Calculated properties

crystal; symmetry; theory; reflectance (450 nm) [%]; reflectance (550 nm) [%]; reflectance (633 nm) [%]; reflectance (650 nm) [%]
hexagonal OPt3Ti5; #193; r2SCAN; 52; 50; 58; 58